The Si_Cu–Si_Cu defect pair in Cu [Fm3̄m, cubic] (separated by 3.66 Å, their lattice sites by 3.57 Å, 4 host atoms adjacent to both, 108-site supercell) was studied in RPBE on rescaled r2SCAN geometries (remark: the same calculation in r2SCAN missed its lab check on indium's pairs in Cu and Ag; may not be converged with the k-mesh), where its binding energy E_b (positive values indicate an attractive interaction) equals 0.006 eV.